First-principles data

formula	space group	system	method	remark	E − E(R-3 order, 57% unlike pairs) [meV atom⁻¹]
La2NiCdO6	R3	R3 order with 43% unlike pairs	optB86b-vdW+U	doubtful: it includes the strain energy of another functional's geometry	78.84